ScAg₄ (space group I4/m, No. 87), (110) slab, 9.2 Å film by r²SCAN+SOC → density of states within about 0.2 eV of the Fermi level 0.556 states/eV per atom
ZrTi₂Nb₂N₅ (space group I4mm, No. 107) by PBEsol → density of states within about 0.2 eV of the Fermi level 0.396 states/eV per atom, shear modulus (Hill average) 160.5 GPa, Young's modulus (Hill average) 408.4 GPa, elastic constant C11 515.9 GPa, elastic constant C12 271.0 GPa, elastic constant C13 137.7 GPa
GeSeTe (space group P3m1, No. 156), sheet, 1 layer by rMS-RPBEl → density of states within about 0.2 eV of the Fermi level 0.476 states/eV per atom
Hf₆CN₅ (space group C2/m, No. 12), (100) slab, 6.8 Å film by r2SCAN → density of states within about 0.2 eV of the Fermi level 0.238 states/eV per atom
Hf₅CN₄ (space group C2/m, No. 12) by PBEsol → density of states within about 0.2 eV of the Fermi level 0.277 states/eV per atom
Cu₂P, (111) film, about 12 Å thick, with Ir for the outermost Cu by HISS+SOC → density of states within about 0.2 eV of the Fermi level 0.343 states/eV per atom
ScPt2In, (110) film, about 9 Å thick, with Al for the outermost In by LDA → density of states within about 0.2 eV of the Fermi level 0.459 states/eV per atom
Mo₂Se₃Te (space group Pm, No. 6), sheet, 1 layer by LDA → density of states within about 0.2 eV of the Fermi level 0.195 states/eV per atom
RuCoNiAl (space group I4̄m2, No. 119), (100) slab, 7.2 Å film by HSE06 → density of states within about 0.2 eV of the Fermi level 0.235 states/eV per atom, spin polarisation near the Fermi level 8.03 %, largest spin moment on one atom 1.999 μB
Y₂PdGa (space group Fm3̄m, No. 225), (110) slab, 9.9 Å film by LDA → density of states within about 0.2 eV of the Fermi level 0.576 states/eV per atom
Au₂Ga₅, (001) film, about 10 Å thick (on the ordered crystal's own axes), with Cu for the outermost Au by HISS (remark: doubtful) → density of states within about 0.2 eV of the Fermi level 0.218 states/eV per atom
Ta₂NbWC₂ (space group P3m1, No. 156) by LDA → density of states within about 0.2 eV of the Fermi level 0.328 states/eV per atom